First-principles data

| crystal | space group | theory | k (film, λ = 365 nm) | Re(ñ) of the film at 365 nm |
|---|---|---|---|---|
| MnCo5Al4 | R-3m | r²SCAN, with independent particles | 2.39 | 2.64 |
| In3AlSb4 | P-43m | r²SCAN+rVV10 with the gap of HSE06, with independent particles | 1.70 | 4.01 |
| InNi₂Ti₂ | P4₂/mnm, No. 136 | r²SCAN, with independent particles | 2.85 | 2.51 |
| Ru₂Si₂Sm | I4/mmm, No. 139 | r²SCAN, with independent particles | 1.78 | 2.43 |